[r²SCAN+rVV10] OH-terminated amorphous SiO2 (4.1 OH nm⁻²), reaction EtOH → OEt* + H* (by O-H scission, opening one of the surface's Si-O bonds; EtOH = ethanol), 1.45 nm² cell (remark: one patch of a glass that a learned potential made; the slab has a lower form): H-O distance at the transition state (a bond that the reaction forms) = 1.19 Å, O-Si distance at the transition state (a bond that the reaction forms) = 1.74 Å, O-H distance at the transition state (a bond that the reaction breaks) = 1.21 Å, O-Si distance at the transition state (a bond that the reaction breaks) = 1.91 Å, lower bound on the transition state's imaginary frequency = 976 cm-1
[r²SCAN+rVV10] MoF6 → MoF5* + F* product state on amorphous HfO2 with 6.7 OH/nm² (relaxed, with one surface O detached and bound to Mo), reaction MoOF5* + H2 → MoHF5(OH)*, 1.19 nm² cell (remark: one patch of a glass that a learned potential made; the precursor's own reaction is doubtful): H-O distance at the transition state (a bond that the reaction forms) = 1.24 Å, Mo-H distance at the transition state (a bond that the reaction forms) = 1.84 Å, H-H distance at the transition state (a bond that the reaction breaks) = 1.02 Å, lower bound on the transition state's imaginary frequency = 1461 cm-1